Formula  Functional  Remark  298 K activation enthalpy for the singlet channel measured from the separated-reactant asymptote [kJ mol⁻¹]
metathesis reaction GeCl₄ + SiH₂Cl₂ → GeHCl₃ + SiHCl₃ in the gas phase  ωB97M-V//ωB97X-D3(BJ)  not checked against measurements  167.7